Task: estimate the DFT-HSE06 result for orthorhombic Pb3SrSe4 (Cmmm).
Answer: theoretical VBM–CBM gap 1.15 eV

Q: What does DFT-PBEsol give for SrCaPt2Mg (Imm2) (on the lattice of SrCaPt2Ga)?
A: The theoretical VBM–CBM gap is 0.00 eV.

Task: estimate the rev-vdW-DF2 result for rhombohedral Cd4SSeTe2 (R3m).
Answer: theoretical VBM–CBM gap 0.00 eV

Q: What does DFT (LDA) give for tetragonal In2Pd (I4/mcm) (biaxially strained by +1.6% in the (100) plane, cell otherwise fixed)?
A: The theoretical VBM–CBM gap is 0.00 eV.